Simulation summary

* Pca2_1 Hf$_{0.5}$Zr$_{0.5}$O$_{2}$ (011) slab in vacuum (8 cation layers), polar c axis, layer-by-layer Hf/Zr ordering, 1 adsorbed H$_{2}$O per face per 37 Å² surface unit cell: LDA on r2SCAN+rVV10 geometries (remark: not checked against measurements; it may have no barrier to the lower form; sensitive to the arrangement of H; only metastable) E$_{vac}$(P+ face) − E$_{vac}$(P− face) -1.84 eV